Computed values

r2SCAN run on Dy2MnSi [Pmma] (remark: 4f levels left out) finished: calculated bandgap energy = 0.00 eV